crystal & space group & method & r²SCAN energy gap with spin-orbit interaction [eV] \\
\hline
Ca3BiP & Pm-3m & r²SCAN + SOC & 0.28 \\
triclinic C$_{15}$H$_{15}$NO$_{4}$S & P$\bar{1}$ & r²SCAN + SOC & 3.14 \\
monoclinic C$_{7}$H$_{5}$CdN$_{3}$S$_{2}$ & P2$_{1}$/c & r²SCAN + SOC & 3.47 \\
orthorhombic KScP$_{2}$S$_{6}$ & Fdd2 & r²SCAN + SOC & 2.98 \\
cubic Sr$_{12}$Bi$_{4}$PN$_{3}$ & Im$\bar{3}$m & r²SCAN + SOC & 0.37 \\
monoclinic LaBiO$_{2}$S & P2$_{1}$/m & r²SCAN + SOC & 2.52 \\
orthorhombic Bi$_{24}$O$_{33}$(AsO$_{4}$)$_{2}$ & P222 & r²SCAN + SOC & 1.81 \\
U3PdNa4N8 & No. 12 & r²SCAN + SOC & 0.63 \\
chalcopyrite BeSnP$_{2}$ & - & r²SCAN + SOC & 1.18 \\
trigonal KInSiF$_{6}$ & P312 & r²SCAN + SOC & 4.54 \\
monoclinic PbGaBrCl$_{4}$ & C2/m & r²SCAN + SOC & 3.42 \\
orthorhombic Ca$_{2}$VN$_{3}$ (calcium vanadium nitride) & Cmce & r²SCAN + SOC & 1.74 \\
rhombohedral Sr$_{3}$Sc(BO$_{3}$)$_{3}$ & R$\bar{3}$ & r²SCAN + SOC & 5.30 \\
monoclinic Cs$_{3}$Ge$_{2}$BO$_{7}$ & C2/c & r²SCAN + SOC & 4.52 \\
monoclinic C$_{7}$H$_{3}$ClN$_{4}$ & P2$_{1}$/c & r²SCAN + SOC & 2.06 \\
triclinic C$_{18}$H$_{18}$O$_{4}$ & P$\bar{1}$ & r²SCAN + SOC & 3.12 \\